{"formula": "tetragonal TaFe₂Al", "sg": "P4/mmm", "case": "neutral vacancy on the tantalum sublattice, 32-atom cell, from the pure elements", "xc": "r²SCAN+rVV10", "formation energy E_f [eV]": 4.79}
{"formula": "cubic Cs₂NaWF₆", "sg": "Fm-3m", "case": "neutral native sodium interstitial, 30-atom cell, from the pure elements", "xc": "r²SCAN+D3(BJ)", "formation energy E_f [eV]": 1.30}
{"formula": "cubic Sr₃LaFe₄O₁₂", "sg": "Im-3m", "case": "neutral lanthanum antisite on the strontium site, 40-atom cell, from the pure elements", "xc": "DFT (PBEsol)", "formation energy E_f [eV]": -2.08}
{"formula": "monoclinic TaNbCo₂Cu₂", "sg": "Cm", "case": "neutral cobalt antisite on the niobium site (next to 3 Co, 9 Cu, 1 Nb and 3 Ta), 36-atom cell, from the pure elements", "xc": "DFT (PBEsol)", "formation energy E_f [eV]": -0.02}
{"formula": "tetragonal Sr₃Mg₄Y", "sg": "P4/mmm", "case": "neutral vacancy on the yttrium sublattice, 32-atom cell, from the pure elements", "xc": "DFT (r2SCAN)", "formation energy E_f [eV]": 1.57}
{"formula": "monoclinic SnGe₆STe₆", "sg": "Cm", "case": "neutral vacancy on the germanium sublattice (site 5 of 6), 42-atom cell, from the pure elements", "xc": "MACE-MPA-0 (machine-learned potential)", "formation energy E_f [eV]": -0.07}
{"formula": "Hf6NS", "sg": "P-31c", "case": "neutral Kr interstitial, 32-atom cell, from the pure elements", "xc": "r²SCAN+D3(BJ)+SOC", "remark": "doubtful: it includes the strain energy of another functional's geometry", "formation energy E_f [eV]": 6.24}
{"formula": "orthorhombic Rb₂ZnGe", "sg": "Cmcm", "case": "neutral vacancy on the zinc sublattice, 32-atom cell, from the pure elements", "xc": "hybrid DFT (HSE06)", "remark": "doubtful: it includes the strain energy of another functional's geometry", "formation energy E_f [eV]": 1.87}
{"formula": "VCdI₄", "case": "neutral vacancy on the vanadium sublattice in a sheet, 36-atom cell, from the pure elements", "xc": "r²SCAN+D3(BJ)-ATM", "remark": "doubtful: it includes the strain energy of another functional's geometry", "formation energy E_f [eV]": 2.40}
{"formula": "orthorhombic Nb₁₂Pd₃In", "sg": "Pmmm", "case": "neutral vacancy on the niobium sublattice (site 4 of 5), 32-atom cell, from the pure elements", "xc": "hybrid DFT (HSE06)", "remark": "doubtful: it includes the strain energy of another functional's geometry", "formation energy E_f [eV]": 2.60}
{"formula": "hexagonal Cu₃P", "sg": "P6₃cm", "case": "neutral vacancy on the copper sublattice (site 4 of 4), 24-atom cell, P-rich", "xc": "DFT (PBEsol)", "formation energy E_f [eV]": -0.23}
{"formula": "Mn10Ge3Si3", "sg": "P-62m", "case": "neutral Mn vacancy (next to 3 Ge, 10 Mn and 2 Si), 32-atom cell, from the pure elements", "xc": "DFT (r2SCAN)", "formation energy E_f [eV]": 1.42}
{"formula": "orthorhombic Cd₂HgZnS₄", "sg": "Pmm2", "case": "neutral zinc antisite on the cadmium site, 32-atom cell, from the pure elements", "xc": "DFT (r2SCAN)", "formation energy E_f [eV]": -0.27}
{"formula": "VIr7", "sg": "Fm-3m", "case": "neutral N interstitial, 32-atom cell, Ir-rich", "xc": "optB86b-vdW", "remark": "doubtful: it includes the strain energy of another functional's geometry", "formation energy E_f [eV]": 2.33}
{"formula": "trigonal SrMgZn₂Ge₂", "sg": "P-3m1", "case": "neutral magnesium antisite on the germanium site, 24-atom cell, from the pure elements", "xc": "MACE-MPA-0 (machine-learned potential)", "formation energy E_f [eV]": 1.04}
{"formula": "Sc3IrO7", "sg": "C2221", "case": "neutral Sc interstitial, 44-atom cell, from the pure elements", "xc": "DFT (PBEsol)", "remark": "not the ground state", "formation energy E_f [eV]": -5.68}